Compound, Symmetry, System, Functional, Remark, Result
MnPdN2, I-42d, under uniaxial strain of -1.2% in the [100] direction, DFT-PBEsol, -, "DOS near EF (about ±0.2 eV) 0.724 states/eV per atom; total energy per atom referenced to zero strain 0.149 meV/atom; σ (uniaxial, tension positive) -0.708 GPa"
Cr3Re4, I4/mmm, -, MGGAC, -, DOS near EF (about ±0.2 eV) 0.911 states/eV per atom
Fr2PdF5, P4/mmm, (001) plane strained biaxially by -1%, DFT-PBEsol, -, DOS near EF (about ±0.2 eV) 0.072 states/eV per atom; total energy per atom referenced to zero strain 1.028 meV/atom; mean in-plane stress σ∥ (positive = tensile) -0.390 GPa
YCr2Ge2, I4/mmm, constrained to the YCr2Si2 lattice, mBEEF, -, DOS near EF (about ±0.2 eV) 0.400 states/eV per atom; maximum local spin moment 3.292 Bohr magnetons
VCr, Imma, -, r²SCAN+SOC, -, DOS near EF (about ±0.2 eV) 0.767 states/eV per atom
VCu, Pm-3m, -, DFT-r2SCAN, -, DOS near EF (about ±0.2 eV) 0.780 states/eV per atom; average band velocity magnitude at EF 2.137 10⁵ m/s
2H-NbS2, P63/mmc, under uniaxial strain of +1.5% in the [1-100] direction, rev-vdW-DF2, -, "DOS near EF (about ±0.2 eV) 0.918 states/eV per atom; total energy per atom referenced to zero strain 1.982 meV/atom; σ (uniaxial, tension positive) 2.359 GPa"
Pt2In, Fm-3m, at 15 GPa, DFT-PBEsol, -, DOS near EF (about ±0.2 eV) 0.295 states/eV per atom; average band velocity magnitude at EF 9.426 10⁵ m/s; ΔH relative to P63/mmc 475.7 meV/atom
Cd3Sn2SeTe4, R3m, -, DFT-r2SCAN, doubtful: the cell's symmetry or starting geometry may have kept it from a lower structure, DOS near EF (about ±0.2 eV) 0.182 states/eV per atom
PuS, Pm-3m, -, DFT-PBEsol, -, DOS near EF (about ±0.2 eV) 1.875 states/eV per atom; average band velocity magnitude at EF 1.064 10⁵ m/s; spin polarization around the Fermi energy 89.91 %; Hill shear modulus 49.77 GPa; modulus of elasticity (Hill average) 126.8 GPa; stiffness matrix element C11 163.6 GPa
V3Zn2, I4/mmm, "[110] axis strained by +1.5%, remaining dimensions unchanged", DFT-PBEsol, -, "DOS near EF (about ±0.2 eV) 0.741 states/eV per atom; total energy per atom referenced to zero strain 1.190 meV/atom; σ (uniaxial, tension positive) 2.727 GPa"
TiMoReS6, Cm, -, DFT-HSE06, "doubtful: the run may have ended in a false, metastable or unconverged electronic or spin state", DOS near EF (about ±0.2 eV) 0.075 states/eV per atom
Zr2Ir2SnAl, P-6m2, constrained to the Zr2Ir2GaAl lattice, DFT-r2SCAN, -, DOS near EF (about ±0.2 eV) 0.646 states/eV per atom
Ga3As2Sb, P-3m1, constrained to the In3As2Sb lattice, OFR2, -, DOS near EF (about ±0.2 eV) 0.510 states/eV per atom
HfIrAg, Cmcm, -, WC, -, DOS near EF (about ±0.2 eV) 0.412 states/eV per atom
CrB-type VB, Cmcm, -0.75% uniaxial strain along [100], LAK, -, DOS near EF (about ±0.2 eV) 0.282 states/eV per atom; average band velocity magnitude at EF 4.222 10⁵ m/s
YCd2, Cmcm, -, vdW-DF3-opt2, -, DOS near EF (about ±0.2 eV) 0.577 states/eV per atom
Sr4PdAg3, R-3m, -, DFT-r2SCAN, -, DOS near EF (about ±0.2 eV) 0.682 states/eV per atom; Hill shear modulus 15.54 GPa; modulus of elasticity (Hill average) 40.55 GPa; stiffness matrix element C11 55.01 GPa; stiffness matrix element C12 24.82 GPa; stiffness matrix element C13 23.92 GPa
Co4Ag3, I4/mmm, constrained to the Ir4Ag3 lattice, DFT-r2SCAN, -, DOS near EF (about ±0.2 eV) 0.588 states/eV per atom; spin polarization around the Fermi energy -56.06 %; maximum local spin moment 2.012 Bohr magnetons
ordered CuTe0.5S0.5, Cmc21, -, HSEsol, -, DOS near EF (about ±0.2 eV) 0.099 states/eV per atom
CsTlTaCl6, P3m1, -3% biaxial strain in the (0001) plane, DFT-r2SCAN, -, DOS near EF (about ±0.2 eV) 1.024 states/eV per atom; total energy per atom referenced to zero strain 8.544 meV/atom; mean in-plane stress σ∥ (positive = tensile) -1.565 GPa
Pd6SbTe2, I4mm, (001) plane strained biaxially by -1%, MS-PBEl, -, DOS near EF (about ±0.2 eV) 0.565 states/eV per atom
TiAu4, I4/m, "+1.5% uniaxial strain along [100], other dimensions held", DFT-r2SCAN, -, DOS near EF (about ±0.2 eV) 0.648 states/eV per atom
CdIn5Zn2, I4/mmm, -, DFT-PBEsol, doubtful, DOS near EF (about ±0.2 eV) 0.451 states/eV per atom